[r²SCAN] TiRh4Be3 [P4/mmm], (001) face: γ_surf = 2.4 J/m²
[r²SCAN] Tb5Pd2Bi [I4/mcm]: cell volume per atom = 26 A^3/atom
[HSE06] Ga16RhSn7O32 [Cm]: computed bandgap energy = 2.9 eV
[HSEsol] Cu3SnP7 [P21/m]: cell volume per atom = 17 A^3/atom
[r²SCAN] Mg3Au6Zn [P21/m], (30-1) surface: work function Φ = 4.3 eV
[r²SCAN] K2MgSiO4 [Pca21], (012) face (remark: perhaps lowered by a distortion): γ_surf = 0.8 J/m²
[r2SCAN+rVV10] L12 NbZn3, (110) face: work function Φ = 4.2 eV
[r2SCAN+rVV10] KGe3As3 [Pnma]: cell volume per atom = 25 A^3/atom
[r²SCAN] Ta3O2 [Aem2], (010) surface: γ_surf = 0.8 J/m²
[r2SCAN+rVV10] La2RhSi [Amm2]: magnetization M = 0.0 μB/atom
[r²SCAN] ZrNb3C4 [Cmmm]: ΔHf = -0.7 eV/atom
[r²SCAN] Mn6AlGe [Cmmm]: computed bandgap energy = 0.0 eV